Computed values

crystal; symmetry; system; functional; cell parameter a [angstrom]; c-axis lattice parameter [angstrom]; average bond length at the dopant site (4 nearest neighbors) [angstrom]; relative change in mean atomic volume [%]
MgHg3Zn2O6; #156; aluminum-on-zinc substitution (site 2 of 2), 1 in 6; rVV10; 3.380; 18.01; 1.829; -0.987
LuSi2NbO8; I-4m2; Ge substituting for Si (site 1 of 2), 1 in 8; PBE; 6.669; 6.009; 1.760; 0.958